Calculated properties

Formula	Symmetry	System	Theory	Remark	Formation energy difference E_f(Cl_i) − E_f(this site), with any replaced atom at its bulk chemical potential [eV]
Ru	P6₃/mmc, hexagonal	off-center substitutional Cl on the Ru site, 96-atom host supercell	r2SCAN meta-GGA	not checked against measurements	3.17